Calculated properties

| formula | system | functional | remark | total Bader charge of the atoms that came from the gas, at the transition state [e] | adsorbed-product Bader charge summed over the atoms from the gas [e] |
|---|---|---|---|---|---|
| hydrogen-covered AlN(000-1) | reaction InCH3(g) + H* → InH(CH3)* (insertion in a surface bond) at a surface N atom, top layer 75% H-covered, surface cell of 1.00 nm² | r2SCAN+rVV10 | charges from the smooth valence density | 0.54 | 0.88 |